compound  space group  theory  density [g/cm³]  energy above competing phases [meV/atom]  cohesive energy [eV/atom]  expt.
orthorhombic stannous selenide  Pnma, No. 62  DFT-r2SCAN  5.80  -90  3.33  density 6.179 g/cm³ (orthorhombic, 300 K), cohesive energy 619 kJ/mol (heats of formation)